Ag(100)/RuS2(100) by r2SCAN+rVV10 with HSE06 band edges (remark: this method failed a lab check: a barrier's change between two metals on one substrate) → electron Schottky barrier 0.246 eV, hole Schottky barrier 1.50 eV
TiSi2(021) (Cmcm)/Ca2AsI(0001) by r2SCAN+rVV10 with HSE06 band edges (remark: this method failed a lab check: a barrier's change between two metals on one substrate) → electron Schottky barrier 1.32 eV, hole Schottky barrier 0.779 eV
γ-tantalum oxynitride by DFT-r2SCAN → magnetic moment per atom 0.00 Bohr magnetons per atom
In(101) deposited on YNi2(111) by r2SCAN+rVV10 → W_sep 2.82 J/m², closest atomic contact across the interface 2.59 Å, work function difference (In minus YNi2) 0.282 eV